Task: estimate the r²SCAN result for HgBe4SSe4 (R3m).
Answer: directionally averaged hole effective mass (harmonic mean) 0.501 m0